First-principles data

transition-state theory on rev-vdW-DF2//r2SCAN+rVV10 gives butylamine adsorbed on amorphous HfO2 with 6.7 OH/nm² (1.19 nm² of surface per supercell) (remark: not checked against measurements; one patch of a glass that a learned potential made) an Arrhenius activation energy E_a,des for desorption of the intact molecule, T = 250 °C of 1.18 eV, a lg(k_des/s⁻¹), molecular desorption, T = 150 °C of 4.2, a lg(k_des/s⁻¹), molecular desorption, T = 250 °C of 6.9, a lg(k_des/s⁻¹), molecular desorption, T = 350 °C of 8.7 and a lg(k_des/s⁻¹), molecular desorption, T = 450 °C of 10.0. transition-state theory on optB88-vdW//r2SCAN+rVV10 predicts that butanethiol adsorbed on bare W(110) (1.13 nm² cell) (remark: not checked against measurements) has an Arrhenius activation energy E_a,des for desorption of the intact molecule, T = 250 °C of 1.75 eV, a lg(k_des/s⁻¹), molecular desorption, T = 150 °C of -2.5, a lg(k_des/s⁻¹), molecular desorption, T = 250 °C of 1.5, a lg(k_des/s⁻¹), molecular desorption, T = 350 °C of 4.2 and a lg(k_des/s⁻¹), molecular desorption, T = 450 °C of 6.1. transition-state theory on HSE06-D3(BJ)//r2SCAN+rVV10 predicts that bis(cyclopentadienyl)dihydridomolybdenum adsorbed on β-Si3N4(0001) with mixed OH/NH termination (6.0 and 6.0 groups per nm², respectively) (1.50 nm² of surface per supercell) (remark: not checked against measurements; the slab has a lower form) has an Arrhenius activation energy E_a,des for desorption of the intact molecule, T = 250 °C of 0.80 eV, a lg(k_des/s⁻¹), molecular desorption, T = 150 °C of 7.7, a lg(k_des/s⁻¹), molecular desorption, T = 250 °C of 9.5, a lg(k_des/s⁻¹), molecular desorption, T = 350 °C of 10.7 and a lg(k_des/s⁻¹), molecular desorption, T = 450 °C of 11.6. transition-state theory on optB88-vdW//r2SCAN+rVV10 gives isopropanol adsorbed on clean (0001) facet of Ru (1.01 nm² of surface per supercell) (remark: not checked against measurements) an Arrhenius activation energy E_a,des for desorption of the intact molecule, T = 250 °C of 0.86 eV, a lg(k_des/s⁻¹), molecular desorption, T = 150 °C of 6.3, a lg(k_des/s⁻¹), molecular desorption, T = 250 °C of 8.3, a lg(k_des/s⁻¹), molecular desorption, T = 350 °C of 9.6 and a lg(k_des/s⁻¹), molecular desorption, T = 450 °C of 10.6. transition-state theory on HSE06-D3(BJ)//r2SCAN+rVV10 gives (cyclopentadienyl)tris(dimethylamido)hafnium adsorbed on a full inhibitor layer of HCOOH (bound by HCOOH + OH* → CHO2* + H2O; 4.1 per nm²), less one molecule per cell, on amorphous SiO2 with 4.1 OH/nm² (1.45 nm² of surface per supercell) (remark: not checked against measurements; one patch of a glass that a learned potential made; the slab has a lower form; with estimated vibrations) an Arrhenius activation energy E_a,des for desorption of the intact molecule, T = 250 °C of 0.92 eV, a lg(k_des/s⁻¹), molecular desorption, T = 150 °C of 8.1, a lg(k_des/s⁻¹), molecular desorption, T = 250 °C of 10.2 and a lg(k_des/s⁻¹), molecular desorption, T = 350 °C of 11.6. transition-state theory on ωB97M-V//r2SCAN+rVV10 predicts that dicarbonyl(methylcyclopentadienyl)(nitrosyl)molybdenum adsorbed on a full inhibitor layer of (dimethylamino)trimethylsilane (bound by SiMe3(NMe2) + H* → SiC3H9* + C2H7N; 2.7 per nm²), less one molecule per cell, on amorphous Al2O3 with 7.2 OH/nm² (1.11 nm² of surface per supercell) (remark: not checked against measurements; one patch of a glass that a learned potential made; the slab has a lower form; with estimated vibrations) has an Arrhenius activation energy E_a,des for desorption of the intact molecule, T = 250 °C of 1.02 eV, a lg(k_des/s⁻¹), molecular desorption, T = 150 °C of 7.4, a lg(k_des/s⁻¹), molecular desorption, T = 250 °C of 9.8 and a lg(k_des/s⁻¹), molecular desorption, T = 350 °C of 11.3. transition-state theory on optB88-vdW//r2SCAN+rVV10 gives bis(acetylacetonato)dioxomolybdenum adsorbed on a full inhibitor layer of butanethiol (bound by BuSH → C4H9S* + ½ H2; 5.9 per nm²) on clean (110) facet of Mo (1.54 nm² of surface per supercell) (remark: not checked against measurements; with estimated vibrations) an Arrhenius activation energy E_a,des for desorption of the intact molecule, T = 250 °C of 0.83 eV, a lg(k_des/s⁻¹), molecular desorption, T = 150 °C of 8.7, a lg(k_des/s⁻¹), molecular desorption, T = 250 °C of 10.6 and a lg(k_des/s⁻¹), molecular desorption, T = 350 °C of 11.8. transition-state theory on r2SCAN+rVV10 predicts that MoO2Cl2 adsorbed on a full inhibitor layer of acetylacetone (enol) (bound by Hacac → C5H7O2* + ½ H2; 3.4 per nm²), less one molecule per cell, on TiN (100), bare (1.78 nm² of surface per supercell) (remark: not checked against measurements; it binds more strongly between the inhibitors; the adsorbed precursor is ionized, so this holds only at about one per cell; with estimated vibrations) has an Arrhenius activation energy E_a,des for desorption of the intact molecule, T = 400 °C of 0.99 eV, a log₁₀ of the Arrhenius prefactor for desorption of the intact molecule, in s⁻¹, at 400 °C of 16.4, a lg(k_des/s⁻¹), molecular desorption, T = 250 °C of 6.8, a lg(k_des/s⁻¹), molecular desorption, T = 400 °C of 9.0 and a lg(k_des/s⁻¹), molecular desorption, T = 550 °C of 10.3.